Calculated properties

Q: What does r²SCAN on r²SCAN+rVV10 geometries give for one N2 molecule in Si52N56H16 supercell representing Si-rich amorphous SiN:H with 13 at% H (at one cell's bottleneck, in a ring of 8 Si and 6 N atoms, centred 1.22 Å from the nearest atom of the undisturbed glass, closest contact N to H 2.03 Å) (remark: not checked against measurements; the glass is a bond-switching model; for the intact gas, which may also react with the glass)?
A: The permeation barrier (highest point on the lowest-barrier path through the glass, relative to the free gas) is 3.45 eV and the energy barrier for diffusion along the easiest path through the glass (highest point minus lowest-energy site) is 3.14 eV.